According to hybrid DFT (HSE06), LiBa2GaO4 (P3_221) has a calculated smallest direct gap of 5.04 eV.